DFT results

- MgB3O3(OH)5·5H2O (P-1), (01-1) surface: r2SCAN+rVV10 surface energy σ 0.44 J/m^2
- Li-Nd-In compound Li2Nd3In4 (#38), (131) surface: r2SCAN surface energy σ 0.95 J/m^2
- gallium bismuth antimonide (Ga2BiSb) (#122), (116) surface: r2SCAN+rVV10 surface energy σ 0.65 J/m^2
- nickel germanide (Ni2Ge) (#194), (11-20) surface, without spin polarization: r2SCAN surface energy σ 1.44 J/m^2
- FeB-type ZrGe (210): r2SCAN surface energy σ 1.21 J/m^2
- Mg4Te3Se (210) (#31): r2SCAN surface energy σ 0.38 J/m^2
- stannite Cu2MnGeTe4 (001): r2SCAN (remark: may be polar) surface energy σ 0.77 J/m^2
- 19H-SiC (10-10): r2SCAN (remark: may be polar) surface energy σ 3.47 J/m^2; vs lab value: SiC (phase not stated): mean surface energy 2.8 J/m² (ceramic)
- orthorhombic CaMoO3 (100): r2SCAN surface energy σ 1.45 J/m^2
- Be2SnGeP4 (I-4), (123) surface: r2SCAN (remark: may be polar) surface energy σ 1.12 J/m^2
- vanadium nickel germanide (VNiGe) (#62), (112) surface: r2SCAN surface energy σ 1.91 J/m^2
- calcium platinum silicide (CaPt4Si2) (#136), (111) surface: r2SCAN surface energy σ 1.45 J/m^2